First-principles data

[r2SCAN+U] CsKUCl6 in P-31c, trigonal: size of the spin moment per uranium atom with spin-orbit interaction included = 1.77 μ_B, net spin moment μS from a spin-orbit calculation = 1.90 μB per formula unit
[r2SCAN] MnPt2Cu in I4/mmm, tetragonal: size of the spin moment per manganese atom with spin-orbit interaction included = 3.94 μ_B
[r2SCAN] Pu2Hf2O5S2 in I4/mmm, tetragonal: size of the spin moment per plutonium atom with spin-orbit interaction included = 4.40 μ_B, net spin moment μS from a spin-orbit calculation = 9.75 μB per formula unit
[r2SCAN] Pd12Au3In in P4/mmm, tetragonal: size of the spin moment per palladium atom with spin-orbit interaction included = 0.07 μ_B, net spin moment μS from a spin-orbit calculation = 0.81 μB per formula unit
[r2SCAN+U] TlSrPuCl6 in P-31c, trigonal: size of the spin moment per plutonium atom with spin-orbit interaction included = 4.56 μ_B, net spin moment μS from a spin-orbit calculation = 4.86 μB per formula unit
[r2SCAN] TiTaCo in Fddd: size of the spin moment per titanium atom with spin-orbit interaction included = 0.36 μ_B, net spin moment μS from a spin-orbit calculation = 0.35 μB per formula unit
[r2SCAN] TaCoRuIr in Pmmm, orthorhombic: size of the spin moment per cobalt atom with spin-orbit interaction included = 1.33 μ_B
[r2SCAN] CuTa2O6 in C2/m, monoclinic: size of the spin moment per copper atom with spin-orbit interaction included = 0.68 μ_B
[r2SCAN+rVV10] CsLiPuS3 in P21/m: size of the spin moment per plutonium atom with spin-orbit interaction included = 3.78 μ_B, net spin moment μS from a spin-orbit calculation = 3.86 μB per formula unit
[r2SCAN] Fe2Ir in C2/m, monoclinic: size of the spin moment per iron atom with spin-orbit interaction included = 3.01 μ_B, size of the spin moment per iridium atom with spin-orbit interaction included = 0.62 μ_B, net spin moment μS from a spin-orbit calculation = 6.44 μB per formula unit
[r2SCAN] CrRuIr2 in Pmm2, orthorhombic: size of the spin moment per chromium atom with spin-orbit interaction included = 2.23 μ_B, size of the spin moment per ruthenium atom with spin-orbit interaction included = 0.55 μ_B
[r2SCAN] LiScPaS4 in Imma, orthorhombic: size of the spin moment per protactinium atom with spin-orbit interaction included = 0.80 μ_B, net spin moment μS from a spin-orbit calculation = 0.92 μB per formula unit
[r2SCAN] Ra2CuHgO4 in P4/mmm, tetragonal: size of the spin moment per copper atom with spin-orbit interaction included = 0.47 μ_B
[r2SCAN+rVV10] Rb2LiNp3S8 in P1, triclinic: size of the spin moment per sulfur atom with spin-orbit interaction included = 0.10 μ_B, net spin moment μS from a spin-orbit calculation = 7.62 μB per formula unit
[r2SCAN] Sr2AmO4 in Pbam: size of the spin moment per americium atom with spin-orbit interaction included = 4.36 μ_B
[r2SCAN+U] Sr2TaMoO6 in P21/c, monoclinic: size of the spin moment per molybdenum atom with spin-orbit interaction included = 1.67 μ_B